Task: estimate the HSE06 on r2SCAN geometries result for Ge on Si's site at the C core of the basal 30° Shockley partial in SiC (P63mc) (4H polytype, Burgers vector 1/3⟨1-100⟩, line along ⟨11-20⟩, glide plane (0001), core structure: glide set, with its core atoms paired along the line, one defect per 12.3 Å of line) (remark: the same calculation in r2SCAN missed its lab check in Si).
Answer: segregation energy to the dislocation for charge state 0, sign chosen so that positive means attraction 0.26 eV